Relaxed structures from a DFT study of these cases:
- V on Si's site with added H near the interface of nitrided SiO2 on the polar faces of 4H-SiC
- V on Si's site near the interface of nitrided SiO2 on the polar faces of 4H-SiC

They can include metastable forms and reference structures, such as a clean host or a free molecule. Learned potentials proposed many of the starting structures, and made any amorphous part.

A periodic cell (C83H4N13O62Si121V, charge +1, net moment 1 μB), relaxed in HSE06:
284
Lattice="11.0972 0 0 -0.4268 11.089 0 -0.4669 -0.38 26.8402" pbc="T T T"
C 7.987 0.705 0.559
C 2.025 2.062 0.736
C 3.281 7.294 0.705
C 0.199 7.949 0.692
C 10.126 2.942 0.819
C 6.332 6.522 0.761
N 5 1.379 0.949
C 1.209 5.059 0.885
N 8.37 8.792 0.912
N 5.399 9.572 0.895
N 10.541 10.974 0.925
N 7.089 3.612 0.99
N 4.188 4.284 1
N 9.241 5.828 1.027
N 2.445 10.253 0.971
Si 9.726 1.139 1.324
Si 5.02 7.858 1.296
Si 1.984 8.553 1.347
Si 10.043 9.291 1.311
Si 7.099 10.013 1.268
Si 1.573 0.327 1.376
Si 6.678 1.905 1.359
Si 3.754 2.59 1.381
Si 0.76 3.332 1.442
Si 8.768 4.14 1.441
Si 5.836 4.782 1.447
Si 2.941 5.519 1.438
Si 8.04 7.081 1.414
Si 4.133 10.762 1.382
Si -0.167 6.252 1.474
C 9.68 1.138 3.233
C 4.987 7.777 3.212
C 1.984 8.501 3.249
C 10.122 9.242 3.229
C 7.123 10.033 3.197
C 1.573 0.382 3.272
C 6.705 1.86 3.25
C 3.707 2.592 3.281
C 0.739 3.334 3.313
C 8.822 4.093 3.308
C 5.849 4.834 3.314
C 2.877 5.568 3.306
C -0.127 6.291 3.325
C 7.97 7.062 3.289
C 4.135 10.738 3.273
Si 8.83 10.489 3.849
Si 6.274 0.146 3.881
Si 3.277 0.871 3.907
Si 0.297 1.604 3.898
Si 8.399 2.36 3.889
Si 5.425 3.095 3.899
Si 2.449 3.835 3.917
Si 10.536 4.566 3.92
Si 7.549 5.334 3.925
Si 4.577 6.068 3.912
Si 1.583 6.786 3.909
Si 9.681 7.538 3.905
Si 6.692 8.303 3.865
Si 3.705 9.007 3.87
Si 0.717 9.746 3.887
C 6.276 0.144 5.782
C 3.279 0.874 5.819
C 0.297 1.607 5.808
C 8.401 2.361 5.78
C 5.432 3.1 5.787
C 2.441 3.838 5.801
C 10.534 4.577 5.798
C 7.548 5.331 5.807
C 4.573 6.068 5.802
C 1.578 6.786 5.797
C 9.678 7.535 5.788
C 6.688 8.287 5.777
C 3.706 9.005 5.778
C 0.723 9.745 5.805
C 8.828 10.483 5.755
Si 1.575 0.375 6.424
Si 9.667 1.118 6.376
Si 6.701 1.866 6.412
Si 3.733 2.613 6.393
Si 0.721 3.354 6.386
Si 8.821 4.092 6.401
Si 5.846 4.831 6.42
Si 2.871 5.566 6.415
Si -0.139 6.308 6.403
Si 7.969 7.054 6.416
Si 4.99 7.786 6.421
Si 2.005 8.5 6.405
Si 10.1 9.25 6.394
Si 7.123 10.001 6.406
Si 4.15 10.729 6.398
C 9.653 1.125 8.246
C 6.693 1.871 8.306
C 3.753 2.621 8.269
C 0.707 3.37 8.263
C 8.816 4.097 8.276
C 5.844 4.83 8.312
C 2.872 5.559 8.299
C -0.145 6.318 8.283
C 7.97 7.046 8.311
C 4.987 7.781 8.317
C 1.999 8.479 8.295
C 10.097 9.237 8.276
C 7.127 9.999 8.305
C 4.166 10.73 8.291
C 1.573 0.367 8.424
Si 2.048 2.213 8.814
Si 7.963 0.638 8.938
Si 4.995 1.371 8.939
Si 10.073 2.848 8.857
Si 7.122 3.601 8.936
Si 1.151 5.121 8.892
Si 9.256 5.812 8.932
Si 6.268 6.551 8.949
Si 0.28 8.024 8.945
Si 8.398 8.764 8.944
Si 2.521 10.14 8.902
Si 10.418 10.95 8.892
Si 4.151 4.342 8.957
Si 3.29 7.266 8.963
Si 5.434 9.492 8.955
V 1.632 0.428 10.587
C 2.076 2.24 10.683
C 10.071 2.848 10.706
C 10.856 -0.123 10.754
C 7.971 0.649 10.834
C 4.981 1.372 10.837
C 7.129 3.607 10.829
C 1.149 5.135 10.755
C 9.262 5.811 10.832
C 6.271 6.553 10.843
C 8.411 8.777 10.839
C 2.519 10.134 10.801
C 4.155 4.34 10.866
C 3.276 7.261 10.87
C 0.273 8.031 10.853
C 5.426 9.49 10.856
Si 0.692 3.381 11.154
Si 9.694 1.16 11.44
Si 6.693 1.886 11.447
Si 8.851 4.077 11.436
Si 7.981 7.054 11.443
Si 3.729 2.622 11.49
Si 5.866 4.837 11.486
Si 2.84 5.54 11.501
Si -0.137 6.296 11.491
Si 4.982 7.756 11.503
Si 1.975 8.474 11.5
Si 10.112 9.282 11.486
Si 7.127 10.007 11.463
Si 4.16 10.732 11.485
H 1.558 0.369 12.701
C 0.741 3.307 12.877
C 9.731 1.179 13.333
C 6.679 1.894 13.313
C 8.9 4.058 13.349
C 7.994 7.066 13.305
C 7.111 10.019 13.347
C 3.679 2.613 13.395
C 5.902 4.84 13.394
C 2.818 5.507 13.431
C -0.134 6.262 13.436
C 4.963 7.729 13.421
C 1.956 8.497 13.384
C 10.119 9.323 13.397
C 4.125 10.721 13.375
C 1.575 0.429 13.809
Si 8.406 2.366 13.924
Si 2.203 3.748 13.897
Si -0.378 4.399 13.889
Si 7.661 5.338 13.927
Si 3.674 8.983 13.948
Si 6.261 0.172 13.961
Si 0.33 1.872 13.967
Si 5.427 3.14 14.007
Si 9.671 7.588 13.969
Si 6.696 8.272 13.976
Si 8.807 10.562 13.952
Si 3.359 0.903 14.097
Si 4.548 5.966 14.063
Si 1.558 6.73 14.096
Si 0.704 9.716 14.161
C 0.708 3.353 15.194
O 7.953 5.45 15.535
H 6.71 8.269 15.455
O 8.413 2.198 15.559
O 3.467 8.927 15.565
O 8.579 10.75 15.584
N 6.334 0.427 15.697
O 3.699 0.993 15.697
O 4.543 5.675 15.697
N 9.503 7.766 15.68
N 5.408 3.125 15.761
N 1.623 6.765 15.872
N 0.733 9.376 15.876
Si 7.955 0.765 16.201
Si 5.12 1.495 16.331
H 0.681 3.349 16.28
Si 2.133 8.394 16.324
Si 8.985 6.308 16.439
Si 5.017 4.508 16.747
O 10.35 5.426 16.699
Si -0.63 8.741 16.742
Si 0.602 6.224 17.196
O 6.12 5.193 17.72
O 7.94 0.882 17.775
O 3.925 3.928 17.836
O 8.225 6.765 17.755
O 0.017 7.642 17.751
O 2.606 8.36 17.84
O 4.982 1.556 17.942
O 9.765 9.668 17.858
Si 6.881 6.357 18.539
O 1.152 5.625 18.619
O 5.971 7.685 18.7
O 0.293 0.64 18.819
Si 4.014 2.592 18.767
O 2.547 1.946 18.927
Si 10.018 10.472 19.234
Si 7.629 0.39 19.277
O 6.04 10.344 19.309
O 2.066 10.386 19.348
Si 2.477 8.826 19.368
Si 1.739 0.716 19.55
Si 5.546 8.848 19.745
O 9.009 -0.233 19.791
O 7.444 5.814 19.941
Si 0.684 6.355 20.038
O 3.957 8.779 19.996
O 7.405 1.73 20.142
O 10.146 6.199 20.133
O 1.438 7.812 20.098
O 4.596 2.816 20.244
O -0.373 9.823 20.577
Si 8.806 5.508 20.761
O 8.919 3.882 20.859
O 1.45 0.86 21.149
O 6.235 8.472 21.146
Si 7.909 2.707 21.343
O 1.191 5.645 21.407
Si 5.119 2.622 21.757
Si 0.222 10.698 21.832
O 6.54 3.387 21.898
O 5.431 1.083 22.174
O 8.569 6.112 22.231
O 7.635 10.415 22.172
O 8.631 1.84 22.507
Si 6.627 9.211 22.509
O 10.544 0.099 22.768
O 3.99 3.127 22.777
O 1.263 9.934 22.81
Si 8.984 0.341 23.006
Si 1.291 5.774 23.009
O 5.34 9.823 23.261
O 7.345 8.152 23.446
Si 5.29 0.241 23.548
Si 7.73 6.601 23.497
O 2.338 6.915 23.463
O 1.833 4.368 23.558
O 6.393 5.708 23.687
O -0.095 6.117 23.755
O 3.735 0.212 23.899
Si 3.186 3.668 24.054
Si 2.037 10.365 24.171
O 8.637 0.027 24.575
O 4.577 7.324 24.704
O 6.15 0.869 24.792
O 4.192 4.691 24.799
Si 5.288 5.872 24.839
O 8.636 6.531 24.814
Si 2.981 7.526 24.801
O 2.547 9.055 24.941
O 1.515 0.143 25.144
O 2.651 2.546 25.092
Si 10.123 6.052 25.107
O -0.048 2.172 25.236
O 8.276 2.372 25.372
Si 7.611 0.869 25.516
O 9.981 4.476 25.496
Si 1.429 1.662 25.694
Si 9.737 2.917 25.839
O 2.529 6.72 26.145
O -0.302 7.145 26.143
O 6.108 5.88 26.226
H 0.782 4.679 26.636

A periodic cell (C83H4N13O62Si121V, net moment 2 μB), relaxed in HSE06:
284
Lattice="11.0972 0 0 -0.4268 11.089 0 -0.4669 -0.38 26.8402" pbc="T T T"
C 7.989 0.706 0.557
C 2.027 2.065 0.734
C 3.284 7.297 0.705
C 0.202 7.951 0.692
C 10.128 2.944 0.817
C 6.334 6.525 0.761
N 5.003 1.382 0.944
C 1.212 5.062 0.882
N 8.373 8.793 0.908
N 5.402 9.573 0.891
N 10.543 10.976 0.92
N 7.091 3.615 0.985
N 4.191 4.287 0.994
N 9.244 5.831 1.022
N 2.448 10.255 0.965
Si 9.73 1.14 1.327
Si 5.023 7.861 1.302
Si 1.988 8.556 1.349
Si 10.045 9.293 1.314
Si 7.102 10.013 1.272
Si 1.575 0.329 1.38
Si 6.68 1.908 1.361
Si 3.758 2.592 1.384
Si 0.762 3.336 1.444
Si 8.771 4.143 1.444
Si 5.839 4.785 1.448
Si 2.943 5.521 1.44
Si 8.043 7.083 1.417
Si 4.136 10.764 1.385
Si -0.164 6.255 1.478
C 9.683 1.14 3.229
C 6.709 1.862 3.246
C 4.99 7.779 3.212
C 1.987 8.504 3.246
C 10.126 9.245 3.226
C 7.127 10.036 3.195
C 1.576 0.384 3.267
C 3.71 2.594 3.277
C 0.742 3.337 3.309
C 8.826 4.096 3.306
C 5.853 4.837 3.31
C 2.88 5.571 3.304
C -0.124 6.294 3.324
C 7.974 7.064 3.288
C 4.138 10.741 3.27
Si 6.277 0.148 3.885
Si 3.28 0.873 3.911
Si 0.301 1.607 3.903
Si 8.403 2.362 3.892
Si 5.428 3.097 3.9
Si 2.452 3.837 3.92
Si 10.54 4.569 3.924
Si 7.552 5.337 3.928
Si 4.58 6.07 3.915
Si 1.586 6.789 3.913
Si 9.685 7.542 3.909
Si 6.695 8.305 3.87
Si 3.707 9.01 3.875
Si 0.72 9.749 3.893
Si 8.834 10.492 3.853
C 6.279 0.147 5.779
C 3.282 0.876 5.811
C 0.301 1.609 5.801
C 8.405 2.363 5.778
C 5.437 3.103 5.78
C 2.445 3.841 5.797
C 10.537 4.58 5.795
C 7.552 5.334 5.805
C 4.576 6.07 5.801
C 1.582 6.79 5.797
C 9.682 7.539 5.788
C 6.69 8.29 5.777
C 3.709 9.008 5.777
C 0.726 9.748 5.798
C 8.832 10.486 5.754
Si 1.578 0.377 6.449
Si 9.675 1.122 6.382
Si 6.704 1.869 6.414
Si 3.738 2.613 6.394
Si 0.724 3.354 6.393
Si 8.826 4.094 6.404
Si 5.849 4.832 6.423
Si 2.872 5.567 6.42
Si -0.135 6.31 6.409
Si 7.973 7.057 6.42
Si 4.991 7.79 6.425
Si 2.005 8.507 6.414
Si 10.108 9.255 6.401
Si 7.127 10.005 6.41
Si 4.15 10.734 6.405
C 9.661 1.126 8.246
C 6.697 1.873 8.303
C 3.759 2.623 8.253
C 0.713 3.37 8.256
C 8.82 4.099 8.276
C 5.847 4.832 8.31
C 2.874 5.561 8.3
C -0.141 6.321 8.285
C 7.974 7.05 8.311
C 4.989 7.784 8.317
C 2.002 8.49 8.296
C 10.104 9.246 8.278
C 7.13 10.001 8.305
C 4.163 10.733 8.287
C 1.582 0.375 8.399
Si 2.054 2.191 8.839
Si 10.879 -0.124 8.906
Si 7.97 0.642 8.937
Si 4.99 1.374 8.934
Si 10.086 2.849 8.857
Si 7.125 3.602 8.935
Si 1.153 5.113 8.893
Si 9.261 5.814 8.931
Si 6.269 6.553 8.948
Si 0.287 8.032 8.947
Si 8.406 8.771 8.945
Si 2.501 10.17 8.93
Si 4.15 4.335 8.953
Si 3.286 7.273 8.964
Si 5.429 9.5 8.954
C 2.096 2.297 10.643
C 10.08 2.847 10.707
C 10.791 -0.138 10.753
V 1.59 0.409 10.818
C 7.954 0.654 10.833
C 4.973 1.373 10.834
C 7.131 3.607 10.828
C 1.146 5.143 10.758
C 9.264 5.811 10.832
C 6.273 6.552 10.842
C 8.406 8.765 10.841
C 2.561 10.099 10.784
C 4.167 4.345 10.864
C 3.28 7.251 10.872
C 0.276 8.038 10.857
C 5.438 9.487 10.856
Si 0.721 3.374 11.149
Si 9.679 1.156 11.431
Si 6.678 1.885 11.439
Si 8.858 4.073 11.43
Si 7.98 7.05 11.439
Si 3.704 2.628 11.469
Si 5.867 4.837 11.479
Si 2.843 5.536 11.491
Si -0.132 6.303 11.484
Si 4.983 7.757 11.495
Si 1.992 8.484 11.493
Si 10.1 9.284 11.481
Si 7.129 10.006 11.456
Si 4.154 10.72 11.47
H 1.513 0.301 12.735
C 0.73 3.308 12.878
C 9.722 1.179 13.334
C 6.673 1.894 13.311
C 8.896 4.058 13.348
C 7.992 7.064 13.306
C 7.111 10.018 13.346
C 3.673 2.613 13.391
C 5.9 4.839 13.393
C 2.817 5.503 13.43
C -0.137 6.262 13.437
C 4.961 7.728 13.42
C 1.955 8.493 13.39
C 10.115 9.32 13.404
C 4.125 10.719 13.373
C 1.566 0.424 13.831
Si 8.399 2.366 13.918
Si 2.197 3.744 13.892
Si -0.383 4.398 13.884
Si 7.657 5.335 13.922
Si 3.673 8.982 13.945
Si 8.805 10.562 13.949
Si 6.257 0.17 13.952
Si 0.318 1.876 13.966
Si 5.418 3.138 13.996
Si 9.668 7.584 13.966
Si 6.694 8.272 13.97
Si 3.36 0.903 14.084
Si 4.546 5.966 14.055
Si 1.557 6.726 14.089
Si 0.7 9.703 14.169
C 0.701 3.353 15.197
O 7.947 5.444 15.537
H 6.71 8.269 15.451
O 8.404 2.201 15.559
O 3.47 8.919 15.569
O 8.576 10.749 15.586
N 6.33 0.424 15.695
O 3.693 0.991 15.692
O 4.545 5.678 15.696
N 9.505 7.756 15.683
N 5.402 3.123 15.758
N 1.619 6.756 15.874
N 0.732 9.367 15.888
Si 7.95 0.766 16.192
Si 5.115 1.492 16.32
H 0.676 3.349 16.283
Si 2.135 8.383 16.319
Si 8.981 6.299 16.436
Si 5.013 4.505 16.737
O 10.343 5.417 16.714
Si -0.63 8.728 16.744
Si 0.599 6.217 17.194
O 6.112 5.185 17.725
O 7.939 0.88 17.771
O 3.92 3.928 17.833
O 8.221 6.758 17.755
O 0.014 7.632 17.761
O 2.606 8.35 17.84
O 4.977 1.552 17.936
O 9.761 9.654 17.863
Si 6.876 6.351 18.534
O 1.151 5.619 18.622
O 5.968 7.681 18.701
O 0.289 0.634 18.816
Si 4.011 2.589 18.756
O 2.543 1.943 18.924
Si 10.014 10.466 19.231
Si 7.628 0.389 19.267
O 6.04 10.341 19.308
O 2.063 10.382 19.348
Si 2.475 8.821 19.363
Si 1.737 0.712 19.543
Si 5.543 8.846 19.742
O 9.008 -0.23 19.79
O 7.438 5.813 19.941
Si 0.68 6.354 20.033
O 3.955 8.779 19.996
O 7.401 1.728 20.137
O 10.141 6.199 20.133
O 1.437 7.81 20.102
O 4.59 2.809 20.238
O -0.378 9.822 20.578
Si 8.801 5.508 20.757
O 8.915 3.881 20.855
O 1.446 0.86 21.143
O 6.231 8.471 21.145
Si 7.904 2.704 21.336
O 1.184 5.645 21.405
Si 5.115 2.62 21.75
Si 0.219 10.7 21.829
O 6.535 3.387 21.89
O 5.431 1.083 22.171
O 8.567 6.108 22.229
O 7.637 10.411 22.17
O 8.625 1.838 22.501
Si 6.626 9.21 22.506
O 10.542 0.103 22.765
O 3.986 3.126 22.77
O 1.261 9.938 22.807
Si 8.981 0.342 23.005
Si 1.286 5.776 23.007
O 5.342 9.825 23.259
O 7.343 8.149 23.442
Si 5.293 0.243 23.547
Si 7.73 6.598 23.497
O 2.331 6.919 23.459
O 1.833 4.371 23.553
O 6.395 5.704 23.686
O -0.099 6.117 23.754
O 3.736 0.215 23.893
Si 3.185 3.668 24.05
Si 2.037 10.369 24.168
O 8.634 0.024 24.572
O 4.576 7.323 24.679
O 6.153 0.871 24.788
O 4.194 4.691 24.79
Si 5.287 5.873 24.836
O 8.637 6.533 24.812
Si 2.982 7.528 24.796
O 2.551 9.058 24.932
O 1.515 0.147 25.138
O 2.65 2.545 25.083
Si 10.123 6.053 25.111
O -0.046 2.174 25.232
O 8.28 2.369 25.365
Si 7.613 0.869 25.521
O 9.979 4.475 25.489
Si 1.429 1.663 25.698
Si 9.739 2.917 25.842
O 2.54 6.723 26.141
O -0.3 7.147 26.14
O 6.103 5.891 26.221
H 0.785 4.681 26.633

A periodic cell (C83H4N13O62Si121V, net moment 2 μB), relaxed in HSE06:
284
Lattice="11.0972 0 0 -0.4268 11.089 0 -0.4669 -0.38 26.8402" pbc="T T T"
C 7.994 0.708 0.556
C 2.034 2.067 0.73
C 3.291 7.298 0.701
C 0.208 7.952 0.69
C 10.134 2.946 0.816
C 6.339 6.526 0.76
N 5.011 1.384 0.943
C 1.218 5.065 0.88
N 8.379 8.795 0.906
N 5.41 9.574 0.888
N 10.549 10.977 0.917
N 7.099 3.616 0.985
N 4.198 4.291 0.991
N 9.251 5.832 1.022
N 2.455 10.257 0.961
Si 9.735 1.141 1.325
Si 5.03 7.862 1.301
Si 1.995 8.557 1.345
Si 10.051 9.295 1.312
Si 7.108 10.014 1.271
Si 1.582 0.33 1.377
Si 6.687 1.91 1.362
Si 3.765 2.595 1.38
Si 0.769 3.339 1.441
Si 8.778 4.144 1.445
Si 5.846 4.786 1.449
Si 2.95 5.524 1.439
Si 8.05 7.085 1.416
Si 4.144 10.766 1.382
Si -0.157 6.257 1.478
C 9.689 1.142 3.226
C 6.717 1.864 3.248
C 4.997 7.782 3.211
C 1.995 8.505 3.24
C 10.131 9.247 3.222
C 7.134 10.037 3.195
C 1.583 0.387 3.262
C 3.718 2.599 3.272
C 0.75 3.341 3.305
C 8.834 4.097 3.307
C 5.86 4.839 3.311
C 2.887 5.573 3.303
C -0.117 6.297 3.325
C 7.981 7.066 3.287
C 4.147 10.742 3.265
Si 6.284 0.15 3.884
Si 3.29 0.877 3.903
Si 0.306 1.611 3.896
Si 8.411 2.363 3.894
Si 5.435 3.099 3.9
Si 2.459 3.839 3.918
Si 10.549 4.571 3.925
Si 7.56 5.339 3.928
Si 4.587 6.072 3.914
Si 1.594 6.793 3.913
Si 9.693 7.546 3.91
Si 6.702 8.307 3.869
Si 3.714 9.013 3.872
Si 0.727 9.749 3.885
Si 8.842 10.495 3.853
C 6.286 0.148 5.78
C 3.294 0.881 5.797
C 0.307 1.614 5.789
C 8.416 2.364 5.782
C 5.444 3.105 5.782
C 2.453 3.844 5.796
C 10.547 4.583 5.797
C 7.561 5.337 5.806
C 4.583 6.073 5.799
C 1.59 6.795 5.797
C 9.69 7.545 5.792
C 6.698 8.293 5.776
C 3.716 9.011 5.775
C 0.733 9.747 5.784
C 8.841 10.489 5.755
Si 1.588 0.379 6.421
Si 9.69 1.122 6.388
Si 6.713 1.87 6.414
Si 3.743 2.613 6.395
Si 0.734 3.353 6.395
Si 8.835 4.096 6.405
Si 5.857 4.834 6.421
Si 2.879 5.57 6.418
Si -0.126 6.314 6.41
Si 7.982 7.061 6.42
Si 4.998 7.793 6.422
Si 2.012 8.514 6.415
Si 10.12 9.263 6.406
Si 7.136 10.009 6.409
Si 4.154 10.737 6.404
C 1.593 0.378 8.334
C 9.683 1.123 8.258
C 6.709 1.875 8.303
C 3.759 2.622 8.258
C 0.726 3.365 8.262
C 8.829 4.102 8.277
C 5.855 4.835 8.308
C 2.881 5.568 8.298
C -0.132 6.323 8.287
C 7.984 7.056 8.312
C 4.996 7.787 8.315
C 2.009 8.503 8.301
C 10.12 9.261 8.29
C 7.138 10.005 8.303
C 4.163 10.736 8.29
Si 2.052 2.152 8.84
Si -0.157 -0.105 8.921
Si 7.987 0.644 8.934
Si 4.999 1.376 8.928
Si 10.096 2.85 8.858
Si 7.134 3.605 8.932
Si 4.155 4.338 8.945
Si 1.162 5.111 8.892
Si 9.269 5.817 8.93
Si 6.278 6.558 8.945
Si 0.296 8.036 8.947
Si 8.419 8.78 8.944
Si 5.434 9.504 8.947
Si 2.477 10.205 8.929
Si 3.291 7.283 8.96
C 2.098 2.273 10.647
C 10.086 2.852 10.71
C 10.861 -0.117 10.785
C 7.971 0.654 10.833
C 4.985 1.375 10.828
C 7.138 3.61 10.826
C 1.154 5.141 10.76
C 9.271 5.814 10.833
C 6.282 6.557 10.841
C 8.418 8.775 10.841
C 5.447 9.487 10.848
C 2.548 10.124 10.79
C 4.173 4.354 10.855
C 3.285 7.26 10.87
C 0.282 8.039 10.86
Si 0.729 3.371 11.149
V 1.64 0.439 11.173
Si 9.694 1.159 11.435
Si 6.689 1.887 11.433
Si 3.714 2.638 11.448
Si 8.864 4.076 11.429
Si 7.989 7.056 11.437
Si 5.874 4.841 11.474
Si 2.849 5.542 11.486
Si -0.126 6.303 11.483
Si 4.99 7.76 11.492
Si 1.995 8.492 11.491
Si 10.113 9.29 11.483
Si 7.136 10.009 11.453
Si 4.164 10.717 11.454
H 1.019 0.206 12.833
C 0.727 3.303 12.882
C 9.72 1.184 13.346
C 6.671 1.894 13.305
C 7.993 7.065 13.306
C 7.109 10.02 13.342
C 3.669 2.616 13.367
C 8.896 4.059 13.35
C 5.899 4.838 13.39
C 2.82 5.505 13.426
C -0.135 6.264 13.437
C 4.963 7.728 13.418
C 1.954 8.494 13.395
C 10.115 9.32 13.416
C 4.122 10.712 13.355
C 1.523 0.417 13.805
Si 6.25 0.17 13.942
Si 8.392 2.368 13.921
Si 2.199 3.747 13.885
Si -0.383 4.405 13.883
Si 7.655 5.336 13.921
Si 3.674 8.979 13.945
Si 3.34 0.897 14.016
Si 0.304 1.896 14.003
Si 5.412 3.135 13.986
Si 9.667 7.583 13.97
Si 6.694 8.273 13.969
Si 8.798 10.564 13.958
Si 4.548 5.966 14.053
Si 1.558 6.723 14.09
Si 0.699 9.686 14.198
C 0.709 3.376 15.205
H 6.712 8.272 15.449
O 7.941 5.443 15.536
O 3.651 0.98 15.634
O 8.38 2.201 15.562
O 3.473 8.911 15.57
O 8.552 10.751 15.592
N 6.301 0.421 15.684
N 5.371 3.113 15.747
O 4.543 5.677 15.694
N 9.507 7.751 15.688
N 1.619 6.745 15.877
N 0.74 9.354 15.908
Si 7.919 0.766 16.191
Si 5.067 1.478 16.291
H 0.689 3.379 16.292
Si 2.144 8.368 16.328
Si 8.974 6.296 16.439
Si 5.001 4.497 16.733
O 10.334 5.412 16.719
Si -0.629 8.715 16.755
Si 0.595 6.205 17.196
O 6.103 5.173 17.722
O 7.907 0.875 17.769
O 3.909 3.921 17.83
O 8.205 6.757 17.753
O 0.012 7.619 17.77
O 2.615 8.332 17.848
O 4.921 1.526 17.905
O 9.758 9.644 17.866
Si 6.863 6.342 18.534
O 1.149 5.606 18.623
Si 3.988 2.576 18.745
O 5.948 7.667 18.708
O 0.269 0.63 18.823
O 2.515 1.945 18.922
Si 10 10.457 19.235
Si 7.61 0.378 19.266
O 6.02 10.332 19.309
O 2.045 10.374 19.333
Si 2.466 8.815 19.366
Si 1.721 0.706 19.541
Si 5.529 8.837 19.748
O 8.988 -0.248 19.781
O 7.431 5.804 19.939
Si 0.674 6.346 20.032
O 3.941 8.778 20.01
O 7.391 1.717 20.136
O 10.135 6.187 20.128
O 1.426 7.805 20.101
O 4.585 2.781 20.222
O -0.391 9.817 20.583
Si 8.795 5.499 20.755
O 8.906 3.871 20.851
O 1.443 0.85 21.143
O 6.224 8.466 21.148
Si 7.893 2.697 21.333
O 1.18 5.638 21.404
Si 5.105 2.609 21.739
Si 0.212 10.694 21.832
O 6.522 3.382 21.878
O 5.427 1.076 22.172
O 8.566 6.101 22.226
O 7.637 10.403 22.168
O 8.613 1.834 22.5
Si 6.625 9.205 22.508
O 10.537 0.106 22.766
O 3.973 3.122 22.753
O 1.254 9.931 22.81
Si 8.975 0.338 23.005
Si 1.285 5.773 23.006
O 5.345 9.822 23.265
O 7.344 8.142 23.44
Si 5.292 0.24 23.55
Si 7.732 6.592 23.496
O 2.331 6.915 23.455
O 1.83 4.368 23.553
O 6.4 5.695 23.685
O -0.1 6.117 23.752
O 3.734 0.208 23.891
Si 3.183 3.663 24.041
Si 2.035 10.363 24.169
O 8.629 0.021 24.571
O 4.579 7.316 24.668
O 6.151 0.873 24.788
O 4.198 4.682 24.779
Si 5.289 5.867 24.832
O 8.639 6.53 24.811
Si 2.985 7.522 24.791
O 2.553 9.052 24.929
O 1.515 0.142 25.138
O 2.653 2.538 25.075
Si 10.126 6.052 25.111
O -0.043 2.172 25.229
O 8.284 2.367 25.363
Si 7.612 0.869 25.522
O 9.984 4.474 25.487
Si 1.432 1.661 25.695
Si 9.743 2.915 25.841
O 2.549 6.717 26.138
O -0.296 7.147 26.138
O 6.101 5.888 26.219
H 0.792 4.689 26.631
